Computed values

compound & space group & method & result \\
\hline
monoclinic C5H5Cl2CuNO & P21/c & r2SCAN+rVV10 & mean Bader charge (N) -0.78 e; mean Bader charge (H) 0.14 e; mean Bader charge (Cu) 1.07 e; mean Bader charge (C) 0.19 e; mean Bader charge (O) -0.70 e; mean Bader charge (Cl) -0.62 e \\
C10H11ClO3 & Cc & r2SCAN+rVV10 & mean Bader charge (C) 0.30 e; mean Bader charge (H) 0.07 e; mean Bader charge (O) -1.15 e; mean Bader charge (Cl) -0.30 e \\
trigonal BaSb2O6 & P-31m & r²SCAN & mean Bader charge (Ba) 1.72 e; mean Bader charge (Sb) 3.04 e; mean Bader charge (O) -1.30 e \\
rhombohedral MoV3Hf2 & R-3m & r²SCAN & mean Bader charge (Hf) 1.06 e; mean Bader charge (V) -0.16 e; mean Bader charge (Mo) -1.64 e \\
Pd2Cu13 & P-1 & r²SCAN & mean Bader charge (Pd) -0.38 e; mean Bader charge (Cu) 0.06 e \\
Y3NiGa3Ge2 & P-62m & r²SCAN & mean Bader charge (Y) 1.59 e; mean Bader charge (Ni) -0.84 e; mean Bader charge (Ga) -0.30 e; mean Bader charge (Ge) -1.52 e \\
CsSrRhF6 & Imma & r²SCAN & mean Bader charge (Cs) 0.94 e; mean Bader charge (Sr) 1.73 e; mean Bader charge (Rh) 1.67 e; mean Bader charge (F) -0.72 e \\
Rh2ZnGa & Pmma & r²SCAN & mean Bader charge (Rh) -0.58 e; mean Bader charge (Zn) 0.48 e; mean Bader charge (Ga) 0.68 e \\
monoclinic Sn3NiCa2 & Cm & r²SCAN & mean Bader charge (Ca) 1.35 e; mean Bader charge (Ni) -0.72 e; mean Bader charge (Sn) -0.66 e \\
NaPbAuS2 & P2/c & r2SCAN+rVV10 & mean Bader charge (Na) 0.85 e; mean Bader charge (Pb) 1.08 e; mean Bader charge (Au) -0.13 e; mean Bader charge (S) -0.90 e \\
β-CuAgPO4 & - & r2SCAN+U & mean Bader charge (Ag) 0.72 e; mean Bader charge (Cu) 1.31 e; mean Bader charge (P) 3.86 e; mean Bader charge (O) -1.47 e \\
trigonal Rh3Si2 & P-3m1 & r²SCAN & mean Bader charge (Rh) -0.70 e; mean Bader charge (Si) 1.05 e \\